DFT results

Formula & Case & Functional & Remark & Anisotropic ¹⁸⁷Re hyperfine constant b (A∥ = a + 2b) [MHz] \\
\hline
beta-Ga$_2$O$_3$ & Re incorporated on the Ga sublattice, charge +1, spin 3/2, on the Ga site with 6 O at a mean 2.00 Å, about Cs symmetry, nucleus: Re with 6 O at 2.00 to 2.06 Å, part of the defect and with the most spin & PBEsol on HSE06 geometries & transition-metal guests' couplings missed their lab check; the orbital term is left out, and may be large & 8.77 \\